Within r2SCAN, HfTi2Ni (P4/mmm) is found to have a density of electronic states at εF of 0.95 per eV per atom.

Pd2Pt9Ag (P4/mmm) was studied in r2SCAN, where its distance between the nearest palladium and platinum atoms equals 2.77 Å, its NN Pt–Pt separation equals 2.77 Å and its distance between the nearest platinum and silver atoms equals 2.78 Å.

Within r2SCAN, YTiFe4 (F-43m) is found to have a mean atoms-in-molecules (AIM) basin volume for Y of 14.2 Å^3, a mean atoms-in-molecules (AIM) basin volume for Ti of 12.7 Å^3 and a mean atoms-in-molecules (AIM) basin volume for Fe of 15.9 Å^3.

Y5Te5S2 (C2/m) was studied in r²SCAN+rVV10, where its plasma frequency ωp equals 1.87 eV, its square root of the mean-square Fermi velocity equals 4.98 ×10⁵ m/s, its product of resistivity and mean free path equals 72.7 ×10⁻¹⁶ Ω m², its plasma frequency along the direction where it is lowest equals 1.03 eV, its largest principal plasma frequency equals 2.63 eV and its resistivity–mean free path product along the best axis equals 37.5 ×10⁻¹⁶ Ω m².

Within r2SCAN, SrGaSbO (P63mc) is found to have an energy above the convex hull of 7 meV/atom, a cohesive energy per atom of 4.16 eV/atom, a volumetric mass density of 5.16 g/cm^3 and a SOC-corrected formation energy of -1.650 eV/atom.

Within HSE06, BaAg2SiF8 (P2/m) is found to have a theoretical band gap of 4.21 eV.

Rh4SiB (C2/c) was studied in r2SCAN, where its rhodium 4d density of states at the Fermi energy per eV per rhodium atom equals 0.73, its silicon 3p density of states at the Fermi energy per eV per silicon atom equals 0.079 and its boron 2p density of states at the Fermi energy per eV per boron atom equals 0.081.

Cs2(PF6)I (R-3m) was studied in r2SCAN, where its mean atoms-in-molecules (AIM) basin volume for Cs equals 39.3 Å^3, its mean atoms-in-molecules (AIM) basin volume for P equals 2.1 Å^3, its mean atoms-in-molecules (AIM) basin volume for I equals 64.4 Å^3 and its mean atoms-in-molecules (AIM) basin volume for F equals 15.4 Å^3.

K3Al2Bi3 (Cmcm) was studied in r²SCAN+rVV10 shifted to the HSE06 gap, where its n(0) equals 3.17, its high-frequency dielectric constant equals 10.0, its refractive index n (λ = 589 nm) equals 4.06, its birefringence in the long-wavelength limit equals 0.717, its birefringence Δn at 589 nm equals 1.408 and its direct absorption onset at α = 1 μm⁻¹ equals 0.86 eV.

MgNbNi4 (F-43m) was studied in r2SCAN, where its mean atoms-in-molecules (AIM) basin volume for Mg equals 5.2 Å^3, its mean atoms-in-molecules (AIM) basin volume for Nb equals 15.5 Å^3 and its mean atoms-in-molecules (AIM) basin volume for Ni equals 13.7 Å^3.

Zr2NiC (Cmcm) was studied in r2SCAN, where its color coordinate L* equals 77, its a* equals -3, its yellowness (b*) equals 2 and its chroma in the CIE L*a*b* colour space equals 3.

Within r2SCAN, Li4Pa3PuSe8 (R-3m) is found to have an E_form of -1.57 eV/atom.